Calculated properties

Q: What does r²SCAN+rVV10 give for the etch step (*Si)SiBr3 + Br(g) → *Si• + SiBr4(g) (Br• breaking the last Si-Si back bond; once the site has reacted with 2 HBr) on Si(100)-(2×1) passivated with one H per dimer atom (two per dimer) (surface unit cell of 1.18 nm²)?
A: The ΔZPE of activation from the adsorbed state is -0.01 eV.